DFT results

[r²SCAN+U] Mn2Sn3O8 (space group #12), (110) facet, terminated by O over O and Mn: directionally averaged tensile surface stress = 1.0 N/m
[r²SCAN+U] Ba2MnTaO6 (space group #139), (101) facet, terminated by half a layer of Mn over BaO2: surface relaxation Δz of the outer Mn atoms (relative to the slab center, outward positive) = -0.59 Å
[r²SCAN] FeSi2 (space group #64), (100) facet, terminated by Fe over 4 Si: surface relaxation Δz of the outer Fe atoms (relative to the slab center, outward positive) = -0.14 Å
[r²SCAN with HSE06 band edges] Ag2HgGeS4 (space group I-42m), Er on Hg's site, in the growth that favours it most: ΔEf(q = +1) with the Fermi energy at the VBM = 0.16 eV, ΔEf(q = 0) with the Fermi energy at the VBM = 1.37 eV
[r²SCAN with HSE06 band edges] AgCu2PS4 (space group #121), Zn dopant on a Cu site (Zn_Cu), in the growth that favours it most (remark: further charges may be stable): formation energy ΔEf with the Fermi level at the center of the bandgap = 1.04 eV
[r²SCAN] monoclinic ZrO2 (space group #14), Ta–vacancy defect pair (Ta_Zr–Vac_Zr) (remark: the host may rearrange around Ta_Zr–v_Zr(+1); the host may rearrange around Ta_Zr–v_Zr(0)): (1+/0) defect level above the top of the valence band = 0.95 eV
[r²SCAN+rVV10] HfxZr1−xS3 (x = 0.367) (space group #11), substitutionally disordered alloy: mixing enthalpy ΔH_mix = 0.1 meV/atom, alloy interaction parameter = 0.002 eV per shared site, D_calc = 4.38 g/cc, deviation from Vegard's law, (V − V_Vegard)/V_Vegard = 0.2 %
[r²SCAN] Pt7Cu (space group #225), (110) facet, terminated by half a layer of Pt over Pt3Cu: WF = 5.26 eV